DFT-r2SCAN predicts that NiCuAs (space group P4/nmm) has a spectral position of the reflectivity minimum of 390 nm and a reflectivity at the dip wavelength of 36 %.
r²SCAN+U predicts that K$_2$NpSnO$_6$ (space group Fm$\bar{3}$m) has a Bader partial charge averaged over K sites of 0.85 e, a Bader partial charge averaged over Np sites of 2.86 e, a Bader partial charge averaged over Sn sites of 2.59 e and a Bader partial charge averaged over O sites of -1.19 e.